Simulation summary

r2SCAN+rVV10 predicts that GaSr4P4 (P42/nmc, No. 137) has a mean Bader atomic volume of strontium of 20.0 Å³, a mean Bader atomic volume of gallium of 13.7 Å³ and a mean Bader atomic volume of phosphorus of 37.4 Å³.
r²SCAN gives Er2Mn12P7 (P-6) a mean Bader atomic volume of erbium of 14.4 Å³, a mean Bader atomic volume of manganese of 11.4 Å³ and a mean Bader atomic volume of phosphorus of 18.2 Å³.
r2SCAN+rVV10 gives CdTlK2Br6 (P21/c, No. 14) a mean Bader atomic volume of potassium of 22.1 Å³, a mean Bader atomic volume of thallium of 24.2 Å³, a mean Bader atomic volume of cadmium of 17.0 Å³ and a mean Bader atomic volume of bromine of 39.2 Å³.
r²SCAN predicts that CuMgAs (P4/nmm, No. 129) has a mean Bader atomic volume of magnesium of 6.1 Å³, a mean Bader atomic volume of copper of 13.8 Å³ and a mean Bader atomic volume of arsenic of 29.3 Å³.
r²SCAN predicts that In3ZrSc6 (P21/m, No. 11) has a mean Bader atomic volume of scandium of 15.2 Å³, a mean Bader atomic volume of zirconium of 33.6 Å³ and a mean Bader atomic volume of indium of 35.6 Å³.
r²SCAN predicts that Sn3Pt4MgLa2 (P-4m2, No. 115) has a mean Bader atomic volume of lanthanum of 23.0 Å³, a mean Bader atomic volume of magnesium of 6.4 Å³, a mean Bader atomic volume of platinum of 27.8 Å³ and a mean Bader atomic volume of tin of 20.2 Å³.
r²SCAN predicts that RuMn3Ta2 (P63/mmc, No. 194) has a mean Bader atomic volume of tantalum of 15.5 Å³, a mean Bader atomic volume of manganese of 12.1 Å³ and a mean Bader atomic volume of ruthenium of 18.3 Å³.
r²SCAN gives GaMgLaCa (F-43m, No. 216) a mean Bader atomic volume of calcium of 15.9 Å³, a mean Bader atomic volume of lanthanum of 29.2 Å³, a mean Bader atomic volume of magnesium of 26.9 Å³ and a mean Bader atomic volume of gallium of 39.3 Å³.
r2SCAN+rVV10 gives VTeSe4 (P-1, No. 2) a mean Bader atomic volume of vanadium of 9.4 Å³, a mean Bader atomic volume of tellurium of 35.5 Å³ and a mean Bader atomic volume of selenium of 26.2 Å³.
r²SCAN gives CsBrF4 (Immm) a mean Bader atomic volume of cesium of 34.9 Å³, a mean Bader atomic volume of bromine of 18.2 Å³ and a mean Bader atomic volume of fluorine of 15.8 Å³.
r²SCAN gives MnLi6Se4 (P63mc, No. 186) a mean Bader atomic volume of lithium of 4.0 Å³, a mean Bader atomic volume of manganese of 14.0 Å³ and a mean Bader atomic volume of selenium of 43.1 Å³.
r2SCAN+rVV10 predicts that Ba2PuS6 (P42/nmc) has a mean Bader atomic volume of barium of 26.0 Å³, a mean Bader atomic volume of plutonium of 17.8 Å³ and a mean Bader atomic volume of sulfur of 26.8 Å³.
r2SCAN+U gives Ba4La4Cu4O18B3 (Pmm2, No. 25) a mean Bader atomic volume of barium of 23.7 Å³, a mean Bader atomic volume of lanthanum of 19.1 Å³, a mean Bader atomic volume of copper of 10.6 Å³, a mean Bader atomic volume of boron of 1.6 Å³ and a mean Bader atomic volume of oxygen of 14.2 Å³.
r²SCAN gives Ir7Hf3Si4 (C2/m, No. 12) a mean Bader atomic volume of hafnium of 12.6 Å³, a mean Bader atomic volume of iridium of 19.6 Å³ and a mean Bader atomic volume of silicon of 9.4 Å³.
r²SCAN gives dipotassium pentafluoroaluminate (P4/mmm, No. 123) a mean Bader atomic volume of potassium of 19.0 Å³, a mean Bader atomic volume of aluminum of 3.0 Å³ and a mean Bader atomic volume of fluorine of 15.0 Å³.
r²SCAN gives Au5Pd2Mn (Pbam, No. 55) a mean Bader atomic volume of manganese of 10.9 Å³, a mean Bader atomic volume of palladium of 15.8 Å³ and a mean Bader atomic volume of gold of 18.0 Å³.
r²SCAN gives AgZr3O (Pm-3m, No. 221) a mean Bader atomic volume of zirconium of 17.1 Å³, a mean Bader atomic volume of silver of 26.7 Å³ and a mean Bader atomic volume of oxygen of 10.1 Å³.
r²SCAN gives AcO2H2Cl (P21/m, No. 11) a mean Bader atomic volume of actinium of 21.4 Å³, a mean Bader atomic volume of oxygen of 14.9 Å³, a mean Bader atomic volume of hydrogen of 2.9 Å³ and a mean Bader atomic volume of chlorine of 30.7 Å³.
r²SCAN predicts that AgAs2O6 (C2/c, No. 15) has a mean Bader atomic volume of silver of 16.1 Å³, a mean Bader atomic volume of arsenic of 7.6 Å³ and a mean Bader atomic volume of oxygen of 15.4 Å³.
r²SCAN predicts that Ba8Au5F (I-4) has a mean Bader atomic volume of barium of 37.9 Å³, a mean Bader atomic volume of gold of 53.2 Å³ and a mean Bader atomic volume of fluorine of 19.7 Å³.
r2SCAN+U+rVV10 gives Rb2TlCrBr6 (P21/c) a mean Bader atomic volume of rubidium of 29.2 Å³, a mean Bader atomic volume of thallium of 30.0 Å³, a mean Bader atomic volume of chromium of 10.3 Å³ and a mean Bader atomic volume of bromine of 38.7 Å³.
r²SCAN predicts that Sc4BiAsSe2 (P2/m) has a mean Bader atomic volume of scandium of 11.8 Å³, a mean Bader atomic volume of bismuth of 36.8 Å³, a mean Bader atomic volume of arsenic of 31.4 Å³ and a mean Bader atomic volume of selenium of 30.8 Å³.
r²SCAN gives Sc3CaSe4 (P4/mmm, No. 123) a mean Bader atomic volume of calcium of 12.5 Å³, a mean Bader atomic volume of scandium of 12.0 Å³ and a mean Bader atomic volume of selenium of 31.1 Å³.
r2SCAN+rVV10 gives Rb(NH3)2Cl (Ibam) a mean Bader atomic volume of rubidium of 26.9 Å³, a mean Bader atomic volume of nitrogen of 18.2 Å³, a mean Bader atomic volume of hydrogen of 3.7 Å³ and a mean Bader atomic volume of chlorine of 33.0 Å³.